Simulation summary

r²SCAN+rVV10 gives a free-standing (100) film of 6 cation layers cut from θ (C2/m) Al2O3 (indexed on a 11.8 × 2.9 × 5.6 Å cell, 2×1 cell, with 3 HF taken up on each face per 33 Å² cell) (remark: not checked against measurements) a surface stress along the 5.81 Å cell edge (tensile positive) of -1.37 N/m, a transverse surface stress (90° to the 5.81 Å cell axis, tensile > 0) of 0.58 N/m and an absolute off-diagonal component of the surface stress tensor, with one axis along the 5.81 Å cell edge of 0.00 N/m.